DFT results

Calculations on CsAuAgCl3 (Ama2) with PBE0@PBE yield a calculated band gap of 4.23 eV. Calculations on NbW3S7Se (P3m1) (+2% [1-100] uniaxial strain, lateral dimensions fixed) with PBE+D3(BJ) yield a calculated band gap of 0.00 eV. With DFT-PBE, we obtain for ordered CdSe0.25Te0.75 (Cm) a calculated band gap of 0.40 eV. With optB88-vdW, we obtain for ordered Nb0.75Ta0.25O2 (Cmmm) a calculated band gap of 0.00 eV.